With PET-OMat-S (machine-learned potential), we obtain for RhCu2Al4 in Cmmm, No. 65 (+1% (001) biaxial strain) a strain energy E_s of 2.180 meV per atom and an average in-plane stress (tensile positive) of 2.363 GPa.
With MACE-MPA-0 (machine-learned potential), we obtain for ordered Mg0.5Zn0.5HfPt2 in R-3m, No. 166 (uniaxially strained by +1.2% along [0001]) a strain energy E_s of 1.131 meV per atom and a uniaxial stress (tension positive) of 1.682 GPa.
Calculations on Sn4GeTe5 in I4/mmm (+3% uniaxial strain along [001]) with PET-OMAD-S (machine-learned potential) yield a strain energy E_s of 9.058 meV per atom and a uniaxial stress (tension positive) of 3.070 GPa.
Calculations on delta-AuSn (uniaxially strained by -1.5% along [0001]) with PBEsol (remark: doubtful) yield a strain energy E_s of 2.350 meV per atom.
Calculations on In2GaS in Cmcm (-1% biaxial strain in the (010) plane) with PET-OMAD-S (machine-learned potential) yield a strain energy E_s of 1.109 meV per atom and an average in-plane stress (tensile positive) of -0.823 GPa.
Calculations on orthorhombic beryllium silicon nitride in Pna21, No. 33 (+1.5% (001) biaxial strain) with PET-OMAD-S (machine-learned potential) yield a strain energy E_s of 6.476 meV per atom and an average in-plane stress (tensile positive) of 8.045 GPa.
With r2SCAN, we obtain for Ni2AgCu5 in C2/m, No. 12 (-2% (010) biaxial strain) (remark: doubtful) a strain energy E_s of 8.074 meV per atom.
With PET-OMAD-S (machine-learned potential), we obtain for ordered ScAs0.5Sb0.5 in R-3m, No. 166 (-0.75% (10-10) biaxial strain) a strain energy E_s of 0.972 meV per atom and an average in-plane stress (tensile positive) of -0.922 GPa.
With SevenNet-0 (machine-learned potential), we obtain for ZrSnSe2S2 in P-4, No. 81 ((110) plane strained biaxially by +2.4%, remaining dimensions unchanged) a strain energy E_s of 2.626 meV per atom and an average in-plane stress (tensile positive) of 0.513 GPa.
Calculations on Al6GaP4As3 in R3m, No. 160 (-0.8% (0001) biaxial strain) with PET-MAD-S 1.6 (machine-learned potential) yield a strain energy E_s of 1.517 meV per atom and an average in-plane stress (tensile positive) of -1.407 GPa.
With rev-vdW-DF2, we obtain for RuO4 in C2/c (-3% biaxial strain in the (100) plane, other dimensions held) a strain energy E_s of 4.203 meV per atom and an average in-plane stress (tensile positive) of -1.149 GPa.
With PBEsol, we obtain for Hg4ZnSeTe4 in I-4m2 (+1% biaxial strain in the (001) plane) a strain energy E_s of 0.833 meV per atom and an average in-plane stress (tensile positive) of 0.424 GPa.
With MACE-MPA-0 (machine-learned potential), we obtain for Ti6Nb3FeRu2 in Cmmm, No. 65 (uniaxially strained by -3% along [100]) a strain energy E_s of 4.087 meV per atom and a uniaxial stress (tension positive) of -2.679 GPa.
Calculations on Ba2Ir3O8 in C2/m, No. 12 (+2.4% (001) biaxial strain) with PBEsol yield a strain energy E_s of 7.841 meV per atom and an average in-plane stress (tensile positive) of 3.653 GPa.
With PBEsol, we obtain for sodium antimony disulfide in C2/m, No. 12 (+3% (001) biaxial strain) (remark: doubtful) a strain energy E_s of 11.48 meV per atom.
Calculations on HfSn4S8Se2 in C2/m (+3% biaxial strain in the (001) plane) with r2SCAN+D3(BJ) yield a strain energy E_s of 9.399 meV per atom and an average in-plane stress (tensile positive) of 1.998 GPa.